Simulation summary

Task: estimate the MVS result for rhombohedral Pb$_4$S$_3$ in R-3m, no. 166.
Answer: density of states within about 0.2 eV of the Fermi level 0.306 states/eV per atom

Q: What does GGA-PBEsol give for rhombohedral Nb$_3$Mo$_3$PbGe in R3, no. 146 (+1% uniaxial strain along [0001])?
A: The density of states within about 0.2 eV of the Fermi level is 0.442 states/eV per atom, the energy relative to the unstrained cell is 1.154 meV/atom and the uniaxial stress, positive in tension is 2.170 GPa.

Q: What does r²SCAN give for monoclinic ordered CoSi$_{0.5}$Ge$_{0.5}$ in Cm, no. 8?
A: The density of states within about 0.2 eV of the Fermi level is 0.515 states/eV per atom.

Task: estimate the AM05 result for Mg2CoAl in P63/mmc.
Answer: density of states within about 0.2 eV of the Fermi level 0.772 states/eV per atom

Task: estimate the r2SCAN+rVV10 result for trigonal Hf$_2$TaS$_2$Se$_4$ in P3m1, no. 156 (+1.6% uniaxial strain along [0001]).
Answer: density of states within about 0.2 eV of the Fermi level 0.286 states/eV per atom, energy relative to the unstrained cell 0.548 meV/atom and uniaxial stress, positive in tension 0.553 GPa

Q: What does optB88-vdW give for tetragonal VAg$_6$In in P4/mmm, no. 123 (remark: not the ground state)?
A: The density of states within about 0.2 eV of the Fermi level is 0.517 states/eV per atom, the spin polarisation near the Fermi level is 22.72 % and the largest spin moment on one atom is 2.574 μB.

Q: What does GGA-PBEsol give for rhombohedral PtAg$_6$ in R-3m, no. 166 (at 10 GPa)?
A: The density of states within about 0.2 eV of the Fermi level is 0.264 states/eV per atom.

Q: What does AM05 give for Ag2SnP2 in P-3m1?
A: The density of states within about 0.2 eV of the Fermi level is 0.412 states/eV per atom.

Q: What does MS-PBEl give for trigonal K$_2$TiN$_2$ in P-3m1, no. 164 (+2.4% biaxial strain in the (0001) plane)?
A: The density of states within about 0.2 eV of the Fermi level is 0.492 states/eV per atom.

Task: estimate the r2SCAN+SOC result for TaTi2 in Fd-3m.
Answer: density of states within about 0.2 eV of the Fermi level 1.377 states/eV per atom, largest spin moment on one atom 0.679 μB and largest orbital moment on one atom, in size 0.045 μB

Q: What does LDA give for tetragonal Fe$_7$Sn in I4/mmm, no. 139?
A: The density of states within about 0.2 eV of the Fermi level is 1.070 states/eV per atom, the spin polarisation near the Fermi level is 8.86 %, the largest spin moment on one atom is 2.431 μB, the magnetocrystalline anisotropy (positive for an easy axis) is -0.022 meV/atom, the magnetocrystalline anisotropy per volume (positive for an easy axis) is -0.311 MJ/m³ and the orbital moment of the most magnetic element is 0.051 μB.

Task: estimate the HISS result for orthorhombic AuCu$_4$Mg$_3$Zn in Fmm2, no. 42.
Answer: density of states within about 0.2 eV of the Fermi level 0.231 states/eV per atom

Q: What does BEEF-vdW give for rhombohedral La$_4$Ag$_2$CdGa in R-3m, no. 166?
A: The density of states within about 0.2 eV of the Fermi level is 1.276 states/eV per atom.

Q: What does r²SCAN give for HfNi3Si4 in Pm (-3% biaxial strain in the (010) plane)?
A: The density of states within about 0.2 eV of the Fermi level is 0.419 states/eV per atom, the energy relative to the unstrained cell is 21.55 meV/atom and the mean in-plane stress, positive in tension is -8.382 GPa.

Q: What does SOGGA11 give for tetragonal Nb$_5$Ta$_4$Co in P4/mmm, no. 123?
A: The density of states within about 0.2 eV of the Fermi level is 1.219 states/eV per atom.

Task: estimate the rSCAN result for trigonal CuAl$_5$ in P-3m1, no. 164.
Answer: density of states within about 0.2 eV of the Fermi level 0.386 states/eV per atom

Q: What does r²SCAN give for trigonal Fe$_3$Co$_2$ in P-3m1, no. 164?
A: The density of states within about 0.2 eV of the Fermi level is 0.295 states/eV per atom, the spin polarisation near the Fermi level is -34.40 % and the largest spin moment on one atom is 2.993 μB.

Q: What does GGA-PBEsol give for Hf3Ga2 in P4/mbm?
A: The density of states within about 0.2 eV of the Fermi level is 1.010 states/eV per atom.

Q: What does GGA-PBEsol give for rhombohedral Ti$_3$Co$_4$Ag in R-3m, no. 166?
A: The density of states within about 0.2 eV of the Fermi level is 0.804 states/eV per atom, the shear modulus (Hill average) is 46.87 GPa, the Young's modulus (Hill average) is 130.2 GPa, the elastic constant C11 is 292.8 GPa, the elastic constant C12 is 163.1 GPa and the elastic constant C13 is 140.8 GPa.

Q: What does HSE12s give for cubic ordered W$_{0.125}$Mo$_{0.875}$ in Fm-3m, no. 225?
A: The density of states within about 0.2 eV of the Fermi level is 1.080 states/eV per atom.

Task: estimate the PBEsol+SOC result for tetragonal YRh$_2$Al$_2$ in I4/mmm, no. 139 (on the lattice of YCo2Al2).
Answer: density of states within about 0.2 eV of the Fermi level 0.535 states/eV per atom

Q: What does rev-vdW-DF2 give for rhombohedral V$_2$PSe$_2$ in R-3m, no. 166?
A: The density of states within about 0.2 eV of the Fermi level is 0.867 states/eV per atom.

Task: estimate the r2SCAN+SOC result for rhombohedral CuSnBi in R-3m, no. 166 (at 1.5 GPa) (remark: doubtful).
Answer: density of states within about 0.2 eV of the Fermi level 0.422 states/eV per atom

Q: What does WC give for cubic uranium dialuminide (UAl$_2$) in Fd-3m, no. 227?
A: The density of states within about 0.2 eV of the Fermi level is 1.741 states/eV per atom, the spin polarisation near the Fermi level is 31.55 % and the largest spin moment on one atom is 1.840 μB.